Calculated properties

A neutral F interstitial in Sn2GeSiO8 (space group Imm2) (36-atom cell) was studied in PBEsol+D3(BJ), where its net spin moment of the cell equals 1 μB and its largest spin moment on one atom equals 0.530 μB. A S atom occupying an I lattice site ($\mathrm{S_{I}}$) in monoclinic BeZnI$_{4}$ (space group C2) (1 of 24 replaced) was studied in r2SCAN+D3(BJ), where its net spin moment of the cell equals 1 μB and its largest spin moment on one atom equals 0.429 μB. A Cl atom occupying a F lattice site ($\mathrm{Cl_{F}}$) (site 3 of 3) in monoclinic SrCrF$_{5}$ (space group C2/c) (1 of 20 replaced) was studied in SCAN+rVV10, where its net spin moment of the cell equals 12 μB and its largest spin moment on one atom equals 2.826 μB. Fe substituting for Ga in ScGa2AlN4 (space group Cmmm) (1 in 8) was studied in LDA, where its net spin moment of the cell equals 1 μB and its largest spin moment on one atom equals 0.969 μB. Within SCAN+rVV10, Ir substituting for Nb in GdNbO4 (space group C2/c) (1 in 4) is found to have a net spin moment of the cell of 28 μB and a largest spin moment on one atom of 6.829 μB. A neutral H vacancy in HCoO2 (space group R-3m) (64-atom cell) was studied in PBEsol, where its net spin moment of the cell equals 1 μB. Zn substituting for Tl in NaSr2TlCl6 (space group R3) (1 in 4) was studied in SCAN+rVV10, where its net spin moment of the cell equals 0.998 μB and its largest spin moment on one atom equals 0.394 μB. Within PBEsol, Ni substituting for Cu in CuCNS (space group P63mc) (1 in 8) (remark: doubtful: the moment doesn't fit the electron count, so bands are partly filled on this k-mesh) is found to have a net spin moment of the cell of 0.501 μB and a largest spin moment on one atom of 0.300 μB.